Calculations on the (110) surface of rock-salt CaO (Fm-3m) (13.3 Å film) with DFT (PBEsol) (remark: doubtful: it includes the strain energy of another functional's geometry) yield a surface energy per unit area of 1.6 J/m^2. Experiment gives CaO (Fm-3m) a mean surface energy of 1.31 J/m² (298 K, surface enthalpy).

With rev-vdW-DF2, we obtain for an atomically thin sheet of monoclinic CrCl3 (2-layer-thick film) an ionization potential (IP) of 6.7 eV.

Calculations on a neutral missing tin atom in Li5Sn2 (R-3m, #166) (supercell of 28 atoms) with DFT (PBE) yield a DOS within ~0.4 eV of E_F of 0.247 states/eV per atom.

With MACE-MPA-0 (machine-learned potential), we obtain for neutral silicon on the germanium site (site 1 of 3) in TaSi5Ge6 (P-4m2, #115) (24-atom cell, μ_i = μ_i(pure element)) a formation enthalpy of -0.1 eV.

Calculations on TaSiC2 (P6_3mc, #186) with PET-MAD-S 1.6 (machine-learned potential) yield a lowest zone-center optical phonon frequency (negative if imaginary) of 71.01 cm⁻¹.

With DFT (PBEsol), we obtain for Ni substituting for Pt in PtCu2 (Immm) (20% Ni) a DOS within ~0.4 eV of E_F of 0.562 states/eV per atom.

Calculations on Pt4BiSb7 (R3, #146) with DFT (PBE) yield a mean atomic volume of 24 Å³/atom.

With r2SCAN meta-GGA, we obtain for an atomically thin sheet of Ga6Te3Se2S (remark: doubtful: the cell and its end members may not have kept one structure) a ΔE_mix vs. isostructural 2D Ga2TeSe and 2D Ga2TeS of -1.877 meV per atom.

With HSE06@PBE, we obtain for CdZn2S2Se (Imm2, #44) a calculated largest energy gap near the Fermi level of 2.246 eV and a calculated electronic gap between occupied and empty levels of 2.246 eV.

Calculations on Li2TaSbO6 (R3, #146) with DFT-LDA yield a calculated largest energy gap near the Fermi level of 3.162 eV and a calculated electronic gap between occupied and empty levels of 3.162 eV.

With DFT (PBE), we obtain for a zinc-blende HgSe(110) slab (6.6 Å thick) an ionization potential (IP) of 5.3 eV. Experimentally, HgSe (F-43m) has an ionisation energy of 5.8 eV (photoelectric threshold).

With r2SCAN meta-GGA, we obtain for a HfMoN2O2(110) slab (C2/m, #12) (11.2 Å thick) (remark: doubtful: the cells may differ in a second way, such as a distortion that only some of them made, so their differences needn't come from the stated change) a surface energy per unit area of 0.6 J/m^2.

With HSE06@PBE, we obtain for an InAl2Sb3(11-20) slab (P3m1, #156) (4.5 Å thick) an ionization potential (IP) of 5.3 eV.

Calculations on ZnGeN2 (R3m, #160) with PET-MAD-S 1.6 (machine-learned potential) yield a polycrystalline shear modulus in the Voigt-Reuss-Hill approximation of 88.71 GPa, an E_VRH of 224.6 GPa, a stiffness matrix element C11 of 304.5 GPa, a stiffness matrix element C12 of 107.5 GPa, a stiffness matrix element C13 of 71.06 GPa and a stiffness matrix element C33 of 330.6 GPa.

With DFT-LDA, we obtain for a TaMo4(010) slab (Fmmm, #69) (8.9 Å thick) a work function Φ of 4.9 eV.

With r²SCAN+rVV10, we obtain for an atomically thin sheet of PdTaNbS6 (Cm, #8) (2-layer-thick film) a work function Φ of 5.7 eV.

Calculations on an In4S5Se(100) slab (C2, #5) (4.9 Å thick) with DFT (PBE) yield a nearest-neighbor distance averaged over all atoms of 2.594 angstrom, a slab thickness d between the centres of the outermost atoms of 3.314 angstrom and a minimum nearest-neighbour distance of 2.558 angstrom.

With DFT (PBEsol), we obtain for the (110) surface of zircon-type LuPO4 (I41/amd) (4.8 Å film) a surface energy per unit area of 1.0 J/m^2.

Calculations on HfNbN2 (P-6m2, #187) with DFT (PBE) yield an incompressibility of 286 GPa.

With DFT (PBE), we obtain for a neutral missing phosphorus atom (4-fold site) in NbP2 (C2/m, #12) (phosphorus-rich, 36 atoms/cell) (remark: doubtful: it includes the strain energy of another functional's geometry) a formation enthalpy of 2.8 eV.

Calculations on a Mg3SSe2(10-10) slab (P-3m1, #164) (13.1 Å thick) with r2SCAN meta-GGA yield a surface energy per unit area of 1.1 J/m^2.

Calculations on W3MoS2Se6 (Cm) with HSE06@PBE yield a calculated largest energy gap near the Fermi level of 1.353 eV and a calculated electronic gap between occupied and empty levels of 1.353 eV.

With HSEsol, we obtain for a zinc-blende GaAs(110) slab (F-43m, #216) (12.1 Å thick) an EA of 3.9 eV. Experiment gives it an electron affinity of 4.07 eV (single crystal, (110) face, photoelectric threshold minus gap).

Calculations on a diamond cubic Si(111) slab (6.3-Å-thick slab passivated with hydrogen) with HSE06@PBE yield a calculated VBM–CBM gap of 2.1 eV. Experiment gives Si (Fd-3m) a band gap of 1.14 eV (undoped).

With DFT (PBEsol), we obtain for a MgZnTe2(11-20) slab (R3m, #160) (11.0 Å thick) an EA of 3.5 eV.

With DFT (PBE), we obtain for neutral selenium on the cadmium site (next to 1 Se and 3 Te) in Cd2SeTe (P3m1, #156) (36-atom cell, μ_i = μ_i(pure element)) a formation enthalpy of 2.1 eV.

Calculations on LuInTa2O8 (P2) with HSE06 hybrid DFT yield a calculated VBM–CBM gap of 5.3 eV.

With DFT (PBEsol), we obtain for a neutral Ta vacancy in Ti2TaAl5 (P4/mmm) (32-atom cell, from the pure elements) a formation enthalpy of 1.7 eV.

With PBE+D4, we obtain for the (11-20) surface of h-MgO (P63/mmc) (5.2 Å film) an EA of 2.3 eV. Measurements on MgO (Fm-3m) find an electron affinity of 1 eV.

Calculations on a neutral As vacancy (site 1 of 2) in Al6PAs2Sb3 (Pm) (48-atom cell) with DFT (PBEsol) (remark: doubtful) yield a net spin magnetic moment per cell of 0.250 μB and a maximum local spin moment of 0.019 μB.

With DFT (PBEsol), we obtain for a β-Hg(101) slab (12.5 Å thick) a calculated VBM–CBM gap of 0.0 eV. When bulk Hg (β, I4/mmm) is measured, the band gap is 0 eV (a metal, no gap).

Calculations on a cadmium-for-scandium substitution in LuScSi2O7 (C2, #5) (1 in every 4 substituted) with r2SCAN meta-GGA yield a net spin magnetic moment per cell of 1 μB and a maximum local spin moment of 0.125 μB.